Computed values

Q: What does MACE-MPA-0 (machine-learned potential) give for Cu5S3Se2 in R3m?
A: The shear modulus (Hill average) is 19.02 GPa, the Young's modulus (Hill average) is 52.35 GPa, the elastic constant C11 is 94.47 GPa, the elastic constant C12 is 61.09 GPa, the elastic constant C13 is 50.95 GPa and the elastic constant C33 is 119.6 GPa.

Q: What does PET-MAD-S 1.6 (machine-learned potential) give for OsSe₂ in Pnnm?
A: The shear modulus (Hill average) is 106.4 GPa and the Young's modulus (Hill average) is 263.1 GPa.

Q: What does DFT-PBEsol give for GaLu₃N₄ in Pm-3m?
A: The shear modulus (Hill average) is 138.2 GPa, the Young's modulus (Hill average) is 333.7 GPa, the elastic constant C11 is 383.5 GPa, the elastic constant C12 is 93.44 GPa and the elastic constant C44 is 133.8 GPa.

Task: estimate the DFT-PBEsol result for AsGa₂P in P-4m2 (at the lattice parameters of In₂PAs) (remark: doubtful).
Answer: shear modulus (Hill average) 31.97 GPa, Young's modulus (Hill average) 66.92 GPa, elastic constant C11 69.77 GPa, elastic constant C12 -2.38 GPa, elastic constant C13 6.38 GPa and elastic constant C33 61.07 GPa

Q: What does PET-MAD-S 1.6 (machine-learned potential) give for CN₄Ta₂Ti₃ in Cm?
A: The shear modulus (Hill average) is 162.7 GPa and the Young's modulus (Hill average) is 401.1 GPa.

Q: What does PET-OMat-S (machine-learned potential) give for Al₄NiRhRu₂ in R-3m?
A: The shear modulus (Hill average) is 109.2 GPa, the Young's modulus (Hill average) is 274.2 GPa, the elastic constant C11 is 335.7 GPa, the elastic constant C12 is 113.6 GPa, the elastic constant C13 is 109.1 GPa and the elastic constant C33 is 343.6 GPa.

Q: What does MACE-MPA-0 (machine-learned potential) give for AgCoMo₃Nb₃ in R3?
A: The shear modulus (Hill average) is 64.90 GPa, the Young's modulus (Hill average) is 174.3 GPa, the elastic constant C11 is 273.0 GPa, the elastic constant C12 is 139.7 GPa, the elastic constant C13 is 150.4 GPa and the elastic constant C33 is 241.8 GPa.

Q: What does MACE-MPA-0 (machine-learned potential) give for AlInO₃ in R32?
A: The shear modulus (Hill average) is 86.38 GPa, the Young's modulus (Hill average) is 224.4 GPa, the elastic constant C11 is 331.6 GPa, the elastic constant C12 is 156.4 GPa, the elastic constant C13 is 109.3 GPa and the elastic constant C33 is 277.4 GPa.

Task: estimate the MACE-MPA-0 (machine-learned potential) result for Y4AgHg2Cd in R-3m.
Answer: shear modulus (Hill average) 26.65 GPa, Young's modulus (Hill average) 69.77 GPa, elastic constant C11 102.2 GPa, elastic constant C12 44.24 GPa, elastic constant C13 36.42 GPa and elastic constant C33 110.4 GPa

Q: What does DFT-PBEsol give for SSeSn₃Te in P3m1?
A: The shear modulus (Hill average) is 31.59 GPa, the Young's modulus (Hill average) is 79.35 GPa, the elastic constant C11 is 95.67 GPa, the elastic constant C12 is 28.18 GPa, the elastic constant C13 is 41.44 GPa and the elastic constant C33 is 74.88 GPa.

Task: estimate the MACE-MPA-0 (machine-learned potential) result for Ba₂O₆ScTa in Amm2.
Answer: shear modulus (Hill average) 77.46 GPa, Young's modulus (Hill average) 192.5 GPa, Poisson's ratio (Hill average) 0.243, longitudinal speed of sound in a polycrystal 5.791 km/s, transverse speed of sound in a polycrystal 3.375 km/s and elastic Debye temperature 456.4 K

Q: What does SevenNet-0 (machine-learned potential) give for HfZrMo2N4 in Pmm2?
A: The shear modulus (Hill average) is 90.52 GPa, the Young's modulus (Hill average) is 246.8 GPa, the Poisson's ratio (Hill average) is 0.363, the longitudinal speed of sound in a polycrystal is 6.599 km/s, the transverse speed of sound in a polycrystal is 3.058 km/s and the elastic Debye temperature is 459.7 K.

Task: estimate the PET-MAD-S 1.6 (machine-learned potential) result for CdHgSe₂ in P-4m2.
Answer: shear modulus (Hill average) 13.71 GPa, Young's modulus (Hill average) 37.48 GPa, elastic constant C11 69.68 GPa, elastic constant C12 29.65 GPa, elastic constant C13 41.98 GPa and elastic constant C33 56.44 GPa

Task: estimate the DFT (LDA) result for In₂PSb in P-4m2 (remark: doubtful).
Answer: shear modulus (Hill average) 25.35 GPa, Young's modulus (Hill average) 66.15 GPa, elastic constant C11 93.86 GPa, elastic constant C12 31.29 GPa, elastic constant C13 44.05 GPa and elastic constant C33 81.21 GPa

Task: estimate the SevenNet-0 (machine-learned potential) result for TaZrW2 in P2/m.
Answer: shear modulus (Hill average) 17.08 GPa, Young's modulus (Hill average) 49.66 GPa, Poisson's ratio (Hill average) 0.454, longitudinal speed of sound in a polycrystal 3.727 km/s, transverse speed of sound in a polycrystal 1.080 km/s and elastic Debye temperature 139.5 K

Task: estimate the PET-OMat-S (machine-learned potential) result for HfO₆V₂ in C2.
Answer: shear modulus (Hill average) 8.32 GPa, Young's modulus (Hill average) 19.01 GPa, Poisson's ratio (Hill average) 0.142, longitudinal speed of sound in a polycrystal 2.411 km/s, transverse speed of sound in a polycrystal 1.557 km/s and elastic Debye temperature 186.7 K